DFT results

compound	case	theory	remark	result
the gas-phase abstraction Si(OCH3)4 + H → Si(OCH2)(OCH3)3 + H2	-	ωB97X-D3(BJ)	-	d(C-H) for the reacting bond of reactant 1 1.10 Å; C–H Mayer bond order in the first reactant (reacting bond) 0.97; Hirshfeld (stockholder) charge on the carbon atom at the site of reaction in the first reactant -0.02 e
reactant complex of the gas-phase abstraction Al(CH3CH(CH3)O)(CH3)2 + OH → Al(CH3C(CH3)O)(CH3)2 + H2O	S = 1/2	ωB97X-D3(BJ)	-	C–H separation for the bond that undergoes scission in the reaction 1.11 Å; carbon-hydrogen bond order from Mayer analysis for the bond that the reaction breaks 0.93; oxygen–hydrogen distance for the bond that the reaction forms 3.27 Å; O-H MBO (bond formed on reaction) 0.00
gas-phase CH4 activation by Ru(dmbd)(CO)2 to form the oxidative addition product RuH(dmbd)(CH3)(CO)2	dmbd: 2,3-dimethylbutadiene	ωB97X-D3(BJ)	a species has a lower, rearranged form; the path may end in a higher isomer of the product	C–H distance in the product (broken bond) 3.73 Å; MBO(C···H) for the cleaved bond in the product 0.02; length of the new ruthenium–carbon bond in the reaction product 2.21 Å; Ru-C Mayer BO (bond formed, product) 0.83; length of the new ruthenium–hydrogen bond in the reaction product 1.62 Å; Ru-H Mayer BO (bond formed, product) 0.73
transition state of the gas-phase abstraction Cu(iPr-amd) + H → Cu(CH3CH(CH3)NC(CH2)NCH(CH3)CH3) + H2	doublet path; iPr-amd: N,N'-diisopropylacetamidinate	ωB97X-D3(BJ)	-	d(C–H) of the breaking bond 1.34 Å; C–H Mayer BO (bond being broken) 0.49; forming H-H bond distance 0.95 Å; Mayer bond index of the incipient H–H bond 0.51
gas-phase abstraction Ir(EtCp)(cod) + OH → Ir(cyclo[C(CH2CH2)CHCHCHCH])(cod) + H2O	cod: 1,5-cyclooctadiene	ωB97X-D3(BJ)	-	d(C-H) for the reacting bond of reactant 1 1.10 Å; C–H Mayer bond order in the first reactant (reacting bond) 0.97; Hirshfeld charge of Ir in the first reactant 0.19 e; Hirshfeld (stockholder) charge on the carbon atom at the site of reaction in the first reactant -0.12 e
transition state of the gas-phase abstraction Ir(EtCp)(cod) + OH → Ir(cyclo[C(CH2CH2)CHCHCHCH])(cod) + H2O	doublet path; cod: 1,5-cyclooctadiene	ωB97X-D3(BJ)	-	d(C–H) of the breaking bond 1.23 Å; C–H Mayer BO (bond being broken) 0.67; bond-forming O···H distance 1.30 Å; O–H Mayer bond order (forming bond) 0.41
transition state of the gas-phase abstraction Ru(EtCp)(dmpd) + H → Ru(cyclo[C(CH2CH2)CHCHCHCH])(dmpd) + H2	doublet path; dmpd: 2,4-dimethylpentadienyl	ωB97X-D3(BJ)	-	d(C–H) of the breaking bond 1.39 Å; C–H Mayer BO (bond being broken) 0.44; forming H-H bond distance 0.93 Å; Mayer bond index of the incipient H–H bond 0.55
transition state of the gas-phase abstraction Cu(iPr-amd) + H → Cu(CH3CH(CH3)NC(CH3)NC(CH3)CH3) + H2	doublet path; iPr-amd: N,N'-diisopropylacetamidinate	ωB97X-D3(BJ)	-	d(C–H) of the breaking bond 1.57 Å; C–H Mayer BO (bond being broken) 0.30; forming H-H bond distance 1.09 Å; Mayer bond index of the incipient H–H bond 0.30
TS for the abstraction Al(C2H5)3 + CH3 → Al(C2H4)(C2H5)2 + CH4 in the gas phase	via the spin-doublet route	ωB97X-D3(BJ)	-	d(C–H) of the breaking bond 1.29 Å; C–H Mayer BO (bond being broken) 0.58; bond-forming C···H distance 1.44 Å; C–H Mayer bond order (forming bond) 0.43